Calculated properties

Calculations on polar orthorhombic (Pca21) Hf₀.₅Zr₀.₅O₂ with Sr on 6.25% of the cation sites and compensating vacancies on 3.12% of the O sites ((001)-oriented film at 0% biaxial strain, single Hf₁₅Zr₁₅Sr₂O₆₂ special quasirandom structure, lowest unconstrained polarization-switching path found for 32 formula units) with r2SCAN (remark: not checked against measurements) yield a ferroelectric switching barrier of 30.0 meV per formula unit.
Calculations on vacancy-mediated migration of yttrium in divanadium nitride (space group P3̄1m, No. 162) (substitutional on the V site, paired with a V vacancy, chemical potentials limited by the elemental phases or spontaneous vacancy formation, competing compounds neglected) with optB86b-vdW on r2SCAN geometries (remark: the same calculation in r2SCAN missed its lab check; diffusion in real samples may be far faster) yield a V-rich activation energy for diffusion via equilibrium vacancies of 4.98 eV and a N-rich activation energy for diffusion via equilibrium vacancies of 3.34 eV.
Calculations on an ordered monolayer of the sulfonic acid C18H38O3S (R-SO3H → RSO3* + ½ H2, R = octadecyl) on bare Ir(111) substrate (coverage 4.49 molecules nm⁻², 2 per surface cell) with r2SCAN+rVV10 on rev-vdW-DF2 geometries (remark: this kind of calculation missed its lab check; such changes were mostly too negative) yield a WF shift vs. uncoated substrate of -1.95 eV.
Calculations on niobium replacing one host atom in the outermost plane of the molybdenum (100) surface with rev-vdW-DF2 (remark: a whole plane shifted sideways, so it may depend on the slab's size) yield a height of the niobium atom over the uppermost atoms of the pristine surface of 0.11 angstrom, a shift of Nb from its lattice site of 0.31 angstrom, a shortest Nb–Mo distance of 2.58 angstrom, a Bader charge of the niobium atom of 0.39 e and a maximum atomic displacement d_max in the host of 0.33 angstrom.
Calculations on a Ga atom (neighbours O at 1.86, 1.86, 1.88, 2.09 and 2.14 Å; nearest metal Ga at 3.22 Å; 6.81 Å from the defect) at an O vacancy holding one H (charge 0; as H on metal; the missing O was bonded to 1 In and 2 Ga; nearest metals Ga at 1.7 Å, Ga at 1.7 Å, Zn at 2.9 Å, In at 3.4 Å and Zn at 3.5 Å) in a-InGaZnO₄ obtained at a quenching rate of 270 K ps⁻¹ with LAK on r2SCAN geometries (remark: a learned potential made the glass; this form is never the stable one in HSE06) yield a s-projected atomic spin population (PAW sphere) of 0.003 electrons, a p component of the local spin magnetization in the PAW sphere of 0.002 electrons and a d spin density integrated over the atom's PAW sphere of 0.001 electrons.
With harmonic transition-state theory on r2SCAN+rVV10//rev-vdW-DF2, we obtain for the reaction Ni(Me-amd)2* + H* → Ni(Me-amd)* + HMe-amd* on Ni/Si-terminated NiSi(010) (axes b < a < c) (HMe-amd: N,N'-dimethylacetamidine, Me-amd: N,N'-dimethylacetamidinate) (remark: the same calculation in rev-vdW-DF2 missed its lab check on barriers; the surface itself rearranges; only an estimate, as no saddle converged) a log10 k_fwd (s⁻¹ per site, unit coverages) at 200 °C of 3.6, a log10 k_fwd (s⁻¹ per site, unit coverages) at 300 °C of 5.3, a log10 k_fwd (s⁻¹ per site, unit coverages) at 400 °C of 6.5 and a log10 of the backward rate constant in site⁻¹ s⁻¹ at 300 °C and unit coverages of 0.1.
With HSE06 on r2SCAN+rVV10 geometries, we obtain for polar orthorhombic (Pca21) ZrO2 with La on 6.25% of the cation sites and compensating vacancies on 1.56% of the O sites (clamped to the polar phase's (111) plane at +3% biaxial strain, in its own lowest orientation, one quasi-random Zr30La2O63 cell) (remark: not checked against measurements) a calculated energy band gap (counting any defect levels) of 5.18 eV.
With r2SCAN with semicore states, we obtain for an O atom (bonded to 2 In and 2 Zn at 1.94 to 2.44 Å) in amorphous oxide of In and Zn in the atomic ratio 1:2 (melt-quench model no. 6, without defects) (remark: such values missed their lab check; a learned potential made the glass) a ¹⁷O QCC (C_Q) of 2.80 MHz.
Calculations on a Ga atom (bonded to 5 O; 2.72 Å from the defect) at interstitial H (charge -1; as H on metal; nearest metals Ga at 1.5 Å, In at 2.2 Å, Ga at 2.7 Å, Ga at 3.1 Å and Ga at 3.2 Å) in amorphous oxide of In and Ga in the atomic ratio 1:5 with LAK on r2SCAN geometries (remark: such values missed their lab check; a learned potential made the glass; usually not the lowest form at this charge) yield a ⁷¹Ga quadrupole coupling C_Q (eQV_zz/h) of 28.4 MHz.
Calculations on an ordered monolayer of the phosphonic acid C11H23O3P (R-PO(OH)2 → RPO3H* + ½ H2, R = undec-10-enyl) on bare Pt(111) substrate with r2SCAN+rVV10 on rev-vdW-DF2 geometries (remark: this kind of calculation missed its lab check; at one density or more, includes a rearrangement of the surface) yield a most stable coverage by energy per molecule (among 3.75, 4.28 and 5) of 5.00 molecules/nm².
Calculations on a pair made of substitutional sulfur on the oxygen site and substitutional zirconium on the hafnium site (S_O–Zr_Hf) in monoclinic hafnium dioxide (space group P2₁/c, No. 14) (charge 0, on the O site with 3 Hf at 2.04 to 2.14 Å, atom: Zr with 6 O at 2.04 to 2.28 Å and 1 S at 2.55 Å, part of the defect) with PBEsol ΔSCF on r2SCAN geometries (remark: such values missed their lab check, which had only other elements) yield a Zr 3d BE shift referenced to the zirconium-on-hafnium defect with charge 0 of -0.17 eV.
With LDA, we obtain for a 4-layer GaS stack in AbbA BccB CaaC BccB stacking order (stacking sequence read from the bottom up, capital letters denote anions) (remark: not checked against measurements) a calculated energy band gap of 1.61 eV.
With HSE06, we obtain for Al on Ge's site next to S on Ge's site in diamond-cubic Ge (space group Fd-3m) (in its lowest form at each charge) a ΔE_f (q = +1, E_F = E_VBM) at a hydrostatic volume change ΔV/V_0 = -1.5% of 12 meV, a ΔE_f (q = +1, E_F = E_VBM) at a hydrostatic volume change ΔV/V_0 = +1.5% of -13 meV, a strain-induced change in formation energy of the defect in charge state +1 with the Fermi level at the valence band maximum, most favourable orientation, (001) biaxial strain of -2% of 106 meV, a strain-induced change in formation energy of the defect in charge state +1 with the Fermi level at the valence band maximum, most favourable orientation, (001) biaxial strain of +2% of 141 meV, a ΔE_form (-1% strain, uniaxial stress ∥ [110], q = +1, E_F at VBM, most stable orientation) of 66 meV and a ΔE_form (+1% strain, uniaxial stress ∥ [110], q = +1, E_F at VBM, most stable orientation) of 30 meV.
Calculations on Pt(CH3)3Cp adsorbed on Si-terminated PtSi(011) (axes b < a < c) precovered with 17.7 Pt per nm² (surface cell area 1.58 nm²) with r2SCAN+rVV10//rev-vdW-DF2 (remark: the same calculation in rev-vdW-DF2 missed its lab check on clean surfaces; it binds differently on the clean surface) yield an adsorption energy penalty vs. the clean surface (positive = weaker binding) of -1.12 eV.
Calculations on β-Ga2O3 (C2/m) with Bi on 1.67% of the Ga sites (6.3×10²⁰ cm⁻³) (periodic array of neutral dopants, site beside 6 O, at the undoped r2SCAN lattice, no spin-orbit coupling) with LAK on r2SCAN geometries (remark: not checked against measurements) yield a VBM energy of the doped crystal relative to the pristine VBM, after alignment at the host cores of -0.005 eV, a band-unfolding weight of the VBM state of 97 %, a percentage contribution of bismuth to the valence band maximum (VBM) of 0.1 %, a shift of the conduction band minimum on doping, referenced to the host atomic cores of 0.169 eV, an unfolded spectral weight of the conduction band minimum of 87 % and an atom-projected weight of Bi at the conduction band edge E_C of 2.1 %.
Calculations on substitutional beryllium on the gallium site (Be_Ga) in zincblende gallium(III) phosphide (space group F4̄3m, No. 216) (charge -1, Td symmetry, local vibrational mode: the highest of 3, 3-fold degenerate) with r2SCAN yield an ω_harm of 513 cm⁻¹ and a harmonic mode frequency ω (64-site supercell, Brillouin zone sampled at one point) of 492 cm⁻¹.
With PBEsol ΔSCF on r2SCAN geometries, we obtain for a Ti atom (bonded to 2 N at 2.07 to 2.08 Å, 3 O at 2.11 to 2.58 Å and 1 Cl at 2.35 Å; bonded to the added Cl; in the electrode's outer plane that the polarization points towards) at Cl on N's site (0.9 Å into the electrode from the electrode's outer plane that the polarization points towards) in a stack of orthorhombic Hf₀.₅Zr₀.₅O₂ slab between the (111) surfaces of two TiN electrodes, with a further 5.6 O atoms per square nanometre (remark: atoms' shifts narrowly missed their lab check; one small model of the interface; the oxide has a head-to-head domain wall) a Ti 2p3/2 core-electron binding energy (CEBE) from the Fermi level, with one-line calibration to experiment of 454.86 eV, an E_B(Ti 2p) − mean E_B(Ti 2p, defect-free electrode interior) of -0.74 eV, an initial-state Ti 2p CLS vs. the mean electrode-interior line without the defect of -0.55 eV and a Ti 2p BE shift due to core-hole screening, relative to the mean line inside the electrode with the defect absent of -0.19 eV.
Calculations on Mg on B's site next to Mg on B's site in h-BN (space group P63/mmc) (at the measured lattice, charge -1, spin 1/2, about C1 symmetry, nucleus: Mg with 4 N at 1.92 to 2.27 Å, part of the defect, 1.92 Å from the atom with the most spin) with HSE06 (remark: this charge is never the stable one; the isotropic part lacks core polarization) yield a smallest-magnitude principal value of the ²⁵Mg hyperfine tensor of -1.41 MHz, an intermediate-magnitude principal value of the ²⁵Mg hyperfine tensor of 3.34 MHz and a ²⁵Mg principal hyperfine coupling constant of largest magnitude of 3.54 MHz.
With G0W0@ωB97X-D3(BJ)//ωB97X-D3(BJ), we obtain for gaseous BMe3(OMe2) (name: (dimethyl ether)trimethylboron) a binding energy of the occupied level numbered 1 from the HOMO, degenerate sets counted once of 10.2 eV, a binding energy of the occupied level numbered 2 from the HOMO, degenerate sets counted once of 11.4 eV, a binding energy of the occupied level numbered 3 from the HOMO, degenerate sets counted once of 12.5 eV, a binding energy of the occupied level numbered 4 from the HOMO, degenerate sets counted once of 12.6 eV, a binding energy of the occupied level numbered 5 from the HOMO, degenerate sets counted once of 12.9 eV and a binding energy of the occupied level numbered 6 from the HOMO, degenerate sets counted once of 13.7 eV.
With PBEsol, we obtain for the band of the O-H stretch of OH bonded to Hf (one mode per cell) at the reacting site after the step O-Hf(OMe)3* + H2O → O-Hf(OH)(OMe)2* + MeOH (earlier: Hf(OMe)4 monomer binds at O-H and loses OMe as MeOH) on alpha-cristobalite SiO₂ (101) surface carrying 4.9 × 10¹⁴ single silanols/cm² (cell area 1.6 nm²) (remark: not checked against measurements; the product may have lower forms) an I_IR per cell (E ⊥ surface) of 18 km/mol.
Calculations on the reaction HF(g) → HF(surface, split or whole) on initially bare rutile GeO2(110), after adsorbing 5.6 HF per nm² (1.07 nm² cell) with RPA@PBEsol//r2SCAN+rVV10 (remark: not checked against measurements; sensitive to the slab's thickness) yield an integral reaction energy at this coverage, averaged from zero coverage of -1.42 eV.
Calculations on substitutional palladium on the titanium site (Pd_Ti) in rutile titania (space group P4₂/mnm, No. 136) (charge +1, spin 1/2, about C1 symmetry, nucleus: Ti with 6 O at 1.89 to 2.04 Å, 4.57 Å from the atom with the most spin) with PBEsol on HSE06 geometries (remark: not checked against measurements; a lower, rearranged state exists) yield a nuclear quadrupole coupling constant C_Q of ⁴⁷Ti of -14.3 MHz.
Calculations on a surface Si atom (bonded to 3 N, and to F of the adsorbate; 0.2 Å below the adsorbate-free surface's top heavy atom; one of 2 alike) beside reacted XeF2 (split into Xe (on Si) and 2 × F (on Si)) on bare (0001)-oriented β-Si₃N₄ surface (adsorption density 0.67 nm⁻²) with HSE06 ΔSCF on r2SCAN+rVV10 geometries (remark: its lab check passed, but had no case like this; the surface is metastable, as it has a lower form; other products may be lower; functionals disagree widely) yield a Si 2p3/2 BE (vs. E_vac of the adsorbate-free surface, one-point calibration to experiment) of 107.77 eV and a Si 2p3/2 core-level shift with respect to the substrate line of 0.96 eV.
With r2SCAN ΔSCF, we obtain for Be on Ga's site next to a vacancy of As in zinc-blende GaAs (space group F-43m) (charge 0, atom: Be with 3 As at 2.21 Å, part of the defect) (remark: such values missed their lab check, which had only other elements; one k-point can split like atoms by about 0.3 eV) a Be 1s BE shift referenced to the beryllium-on-gallium defect with charge -1 of 0.73 eV.